* one Ta adatom on 2% biaxially tensile-strained free-standing monolayer 1H-MoS2 with two S vacancies, one on each face, as near as they can be: RPBE on r2SCAN+rVV10 geometries (remark: not checked against measurements; leaving the opening costs more) barrier to pass through the sheet from where it lands 2.75 eV
* AlH(CH3)2* → AlH(CH3)* + CH3* step on a mixed Al/Ni-terminated NiAl(110) slab carrying 5.3 co-adsorbed CH3 per nm² beforehand, 0.94 nm² cell: optB88-vdW//rev-vdW-DF2 (remark: the same calculation in rev-vdW-DF2 missed its lab check on clean surfaces' barriers) activation barrier from the adsorbed reactant 0.55 eV, reverse activation barrier from the separately adsorbed products 0.13 eV, energy of the transition state relative to the gas-phase reactant -1.39 eV, energy of the transition state less that on the clean surface, both relative to the gas -0.10 eV
* amorphous 3:2:1 indium-gallium-zinc oxide, Zn atom (bonded to 5 O; 3.89 Å from the defect) at interstitial H (charge -1; as H on metal; nearest metals In at 1.9 Å, In at 2.2 Å, In at 2.7 Å, In at 2.8 Å and Ga at 2.9 Å): r2SCAN (remark: such values missed their lab check; a learned potential made the glass; usually not the lowest form at this charge) quadrupole coupling C_Q of ⁶⁷Zn -22.5 MHz, field-gradient asymmetry η 0.21
* amorphous 2:3:1 indium-gallium-zinc oxide, O atom (bonded to 3 In; 3.07 Å from the defect) at interstitial H (charge -1; as H on metal; nearest metals In at 2.0 Å, In at 2.0 Å, Ga at 2.6 Å, Zn at 3.2 Å and In at 3.3 Å): r2SCAN (remark: not checked against measurements; a learned potential made the glass; usually not the lowest form at this charge; without the cell's charged background, about 0.2 eV higher per unit of positive charge; with the core hole its sign may differ) initial-state O 1s binding-energy shift (relative to its element's mean in the defect-free film) -0.50 eV, initial-state O 1s binding-energy shift (relative to the same atom without the defect) -0.10 eV
* 4H-SiC (space group P6_3mc, #186), O(C)–Sc(Si) center, 4H polytype, charge 0, spin 1/2, on the hexagonal site of C and the quasi-cubic site of Si, about C1 symmetry, nucleus: Si with 4 C at 1.87 to 1.89 Å, 2.92 Å from the atom with the most spin: DD-PBE0 on HSE06 geometries (remark: the isotropic part lacks core polarization) isotropic ²⁹Si hyperfine coupling a -48.8 MHz, axial ²⁹Si hyperfine coupling b (A∥ = a + 2b) -3.24 MHz
* α-quartz SiO2(10-10) with a vicinal silanol density of 7.6 nm⁻², etch step (*O)2SiF2 + H2O(g) → (*O)SiF2(OH) + *OH (H2O breaking the Si-O back bond; once the site has reacted with 1 HF), 1.31 nm² cell: r2SCAN+rVV10 (remark: charges from the smooth valence density) Bader charge of the reacting Si atom at the transition state 3.27 e, Bader charge of the reacting H atom at the transition state 0.67 e
* Zn4SeS3 (space group P-43m, #215), point defect Br(Se), an ordered alloy, with the pure elements as reservoirs: rev-vdW-DF2 with HSE06 band edges (remark: not checked against measurements) formation energy with Fermi level in mid gap 0.32 eV, most stable charge with Fermi level in mid gap 1 e
* gas-phase ion-pair formation e⁻ + GaH(NMe2) → GaH⁻ + NMe2⁺ (rearranged) + e⁻: ωB97M-V//ωB97X-D3(BJ) (remark: not checked against measurements) thermochemical threshold energy at 0 K 7.24 eV
* amorphous 1:2:1 indium-gallium-zinc oxide, O atom (bonded to 1 In, 1 Ga and 1 Zn; 3.30 Å from the defect) at an O vacancy holding one H (charge +1; as H on metal; the missing O was bonded to 1 In and 2 Ga; nearest metals Ga at 1.8 Å, Ga at 2.2 Å, In at 3.3 Å, In at 3.4 Å and Ga at 3.5 Å): HSE06 on r2SCAN geometries (remark: such values missed their lab check; a learned potential made the glass) quadrupole coupling C_Q of ¹⁷O 4.01 MHz
* the reaction Al(EtCp)Cl2* → Al(EtCp)Cl* + Cl* on Al/Co-terminated CoAl(110): optB88-vdW//rev-vdW-DF2 (remark: the same calculation in rev-vdW-DF2 missed its lab check; an adsorbate's ring lies on the surface, and has nearly left its metal) activation barrier from the adsorbed reactant 0.11 eV
* transition state of the gas-phase silylation SiH(N(CH3)2)3 + Si2H6 → CH3N(CH3)SiH(SiH3)N(CH3)CH3 + SiH3N(CH3)2, singlet path: ωB97X-D3(BJ) Si-N distance (forming bond) 1.88 Å, Si-N Mayer bond order (forming bond) 0.70
* bare hexagonal La2O3(0001), etch step *LaF + HF(g) → *LaF-F + H (on 1 O) (HF splitting its H-F bond; once the site has reacted with 1 HF), 1.20 nm² cell: HSE06-D3(BJ)//r2SCAN+rVV10 (remark: not checked against measurements) reaction energy (from the separated reactants to the product) -1.66 eV, energy of the same dissociation (from the separated reactants to its lowest product found, which may be bonded otherwise than in the equation) -2.05 eV